| Formula | Case | Functional | Remark | Result |
|---|---|---|---|---|
| reaction chd* → cyclo[CH2CHCHCHCHCH]* + H* on Rh(111) precovered with 1.3 hfac per nm² | 1.57 nm² cell, chd: 1,3-cyclohexadiene, hfac: hexafluoroacetylacetonate | harmonic transition-state theory on r2SCAN+rVV10//rev-vdW-DF2 | the same calculation in rev-vdW-DF2 missed its lab check on clean surfaces' barriers; any barrier to entering the layer is left out; the slab's lower magnetic state isn't used; may be too fast, as any rise to the separated fragments isn't counted | log₁₀ of the reaction probability per gas-surface collision at 300 °C, without blocking by the layer 0.0 |
| reaction MoCp2Cl2* → MoCp2Cl* + Cl* on Mo(110) precovered with 5.7 CH3 per nm² | 1.75 nm² surface supercell | harmonic transition-state theory on r2SCAN+rVV10//rev-vdW-DF2 | the same calculation in rev-vdW-DF2 missed its lab check on clean surfaces' barriers; any barrier to entering the layer is left out; may be too fast, as any rise to the separated fragments isn't counted | log₁₀ of the reaction probability per gas-surface collision at 300 °C, without blocking by the layer 0.0 |
| NbI₅(ads) → NbI₄(ads) + I(ads) on Si-terminated NbSi₂(101̄2) at an I precoverage of 5.2 nm⁻² | 1.53 nm² surface supercell | harmonic transition-state theory on r2SCAN+rVV10//rev-vdW-DF2 | the same calculation in rev-vdW-DF2 missed its lab check on clean surfaces' barriers; any barrier to entering the layer is left out; only an estimate, as no saddle converged; may be too fast, as any rise to the separated fragments isn't counted | log₁₀ of the reaction probability per gas-surface collision at 300 °C, without blocking by the layer 0.0 |
| Ru(acac)2(CO)₂* ⟶ Ru(acac)2(CO)* + CO* over Ru(0001) at a precoverage of 23.9 B nm⁻² | 1.59 nm² cell, acac: acetylacetonate | harmonic transition-state theory on rev-vdW-DF2 | this method missed its lab check on clean surfaces' barriers; the barrier may be too high, as the path starts above the reactants' lowest state; the saddle has no imaginary mode on a rigid slab; the surface itself rearranges; the search may have missed a lower arrangement of the layer; may be too fast, as any rise to the separated fragments isn't counted | common logarithm of the reaction probability per molecule striking the surface from the gas at 300 °C -1.1 |
| the reaction Ti(CH3CH(CH3)O)4* → Ti(CH3CH(CH3)O)3* + CH3CH(CH3)O* on Si-terminated C54-TiSi2(111) precovered with 8.8 Si per nm² | 1.82 nm² cell | harmonic transition-state theory on RPBE//rev-vdW-DF2 | the search may have missed a lower arrangement of the layer; the path may rise further; only an estimate, as no saddle converged; may be too fast, as any rise to the separated fragments isn't counted | common logarithm of the reaction probability per molecule striking the surface from the gas at 300 °C -12.0 |
| dissociation of adsorbed CH₃CH₂OH into adsorbed CH₂CH₂OH and H on CO-precovered Ir(111) (7.8 CO per nm²) | 1.03 nm² surface supercell | harmonic transition-state theory on RPBE//rev-vdW-DF2 | the barrier may be too high, as the path starts above the reactants' lowest state; the layer rearranges into a higher form than its reference, and a lower one may exist | log₁₀ of the reaction probability per gas-surface collision at 300 °C, without blocking by the layer -25.7 |
| dissociation step Rh(CH₂CHCH₂)(CO)₂(ad) → Rh(CH₂CHCH₂)(CO)(ad) + CO(ad) on Al/Rh-terminated RhAl(110) precovered with 15.8 × 10¹⁴ Rh atoms/cm² | 1.01 nm² surface supercell | harmonic transition-state theory on rev-vdW-DF2 | this method missed its lab check on clean surfaces' barriers; may be too fast, as any rise to the separated fragments isn't counted | common logarithm of the reaction probability per molecule striking the surface from the gas at 300 °C 0.0 |
| reaction AlH(CH3)2* → AlH(CH3)* + CH3* on Al-terminated γ-TiAl(110) precovered with 3.7 CH3CH(CH3)O per nm² | 1.37 nm² surface supercell | harmonic transition-state theory on r2SCAN+rVV10//rev-vdW-DF2 | the same calculation in rev-vdW-DF2 missed its lab check on clean surfaces' barriers; the layer rearranges into a higher form than its reference, and a lower one may exist; the search may have missed a lower arrangement of the layer; the barrier may be far too high, as the top wasn't joined to the reactant; any barrier to entering the layer is left out; no saddle, as the path falls straight to the products; the slab's lower magnetic state isn't used; further bonds break past the saddle | log₁₀ of the reaction probability per gas-surface collision at 300 °C, without blocking by the layer -0.1 |
| Ni(CH₂CHCH₂)₂* dissociation to Ni(CH₂CHCH₂)(CH₂CCH₂)* + H* on the (100) face of Ni-terminated δ-Ni₂Si, axes chosen so that b < a < c, carrying 13.4 Si per nm² | 1.05 nm² surface supercell | harmonic transition-state theory on RPBE//rev-vdW-DF2 | the barrier may be far too high, as the path may not begin at the reactant's lowest pose; the surface itself rearranges; DFT didn't follow the whole path; may be too fast, as any rise to the separated fragments isn't counted | common logarithm of the reaction probability per molecule striking the surface from the gas at 300 °C -7.1 |
| SiHCl₃* → SiHCl₂* + Cl* on I-precovered, Si-terminated tetragonal MoSi₂(112) (5.6 I/nm²) | 1.24 nm² surface supercell | harmonic transition-state theory on rev-vdW-DF2 | this method missed its lab check on clean surfaces' barriers; the barrier may be too high, as the path starts above the reactants' lowest state; the surface itself rearranges; the layer rearranges into a higher form than its reference, and a lower one may exist; the search may have missed a lower arrangement of the layer | log₁₀ of the reaction probability per gas-surface collision at 300 °C, without blocking by the layer -16.5 |